bare TiN(100) surface, C atom (bonded to 3 F, and to Ti of the surface) of intact adsorbed CF3, coverage 0.86 per nm² / RPBE ΔSCF on r2SCAN+rVV10 geometries (remark: not checked against measurements) / C 1s BE shift from C with 4 bonded H neighbors in CH4 vapor (WF of the adsorbate-free surface added): 1.14 eV
amorphous Al2O3 with 7.2 OH per nm², C atom (bonded to 3 H and N; one of 6 alike) of intact adsorbed ZrCp(NMe2)3, coverage 0.45 per nm² / HSE06 ΔSCF on r2SCAN+rVV10 geometries (remark: not checked against measurements; one small patch, and a learned potential made the glass; the surface is metastable, as it has a lower form; at best metastable, as a reacted form is lower; a bond of the surface opens) / C 1s BE shift vs. C bonded to 3 H and N in ZrCp(NMe2)3(g): 0.04 eV